Simulation summary

Calculations on an aluminum-site vacancy complexed with a silicon dopant on an aluminum site (V(Al)–Si(Al)) in wurtzite AlN (charge 0, spin 1, about C1 symmetry, nucleus: Al with 4 N at 1.87 to 1.89 Å, 3.79 Å from the atom with the most spin, mean of 2 alike) with DD-PBE0 on HSE06 geometries (remark: the isotropic part lacks core polarization) yield an a_iso(²⁷Al) of -13.9 MHz and a b(²⁷Al) = (A_∥ − A_iso)/2 of 0.55 MHz.